Simulation summary

| crystal | symmetry | functional | longitudinal sound speed of a polycrystal [km/s] | shear sound speed of a polycrystal [km/s] | Debye temperature from the elastic constants [K] |
|---|---|---|---|---|---|
| Sr<sub>5</sub>BeNb<sub>36</sub>O<sub>96</sub> | No. 6 | r²SCAN, from the elastic constants | 6.97 | 3.80 | 534 |